[an estimate of Ce³⁺'s light (r2SCAN+U ΔSCF and a learned potential's force constants)] monoclinic Ba(SCN)2 [#15]: estimated ΔE_Stokes(Ce³⁺) = 0.38 eV, est. emission FWHM per band (Ce³⁺ doublet, 300 K) = 245 meV
[r2SCAN+U] schafarzikite-type NiSb2O4, neutral point defect V_Ni, nickel-rich environment: ΔE_f = 4.68 eV
[r2SCAN] orthorhombic LiCaBi [#62]: ρ = 5.45 g/cm^3, energy above the convex hull of competing phases = -80 meV atom⁻¹, cohesive energy = 2.95 eV atom⁻¹
[r2SCAN+rVV10] MgAl2Te4 [I-4], (100) surface: surface energy γ = 0.57 J m⁻²
[r2SCAN] tetragonal CrPd6Te2 [#119]: bulk modulus = 109 GPa
[HSE06] triclinic TlPbCuAs2S5 [#2]: theoretical bandgap = 2.12 eV
[r2SCAN] monoclinic Ho2Nb3Si4 [#14], (001) slab: surface energy γ = 2.18 J m⁻²
[r2SCAN+U] monoclinic La2FeGaO6 [#14], (21-1) slab: surface energy γ = 1.16 J m⁻²